Zr2BN (Cmcm)
functional: HSE06
calculated bandgap: 0.00 eV

NbV3Te8 (R-3m), sheet, 2 layers
functional: BEEF-vdW
calculated bandgap: 0.00 eV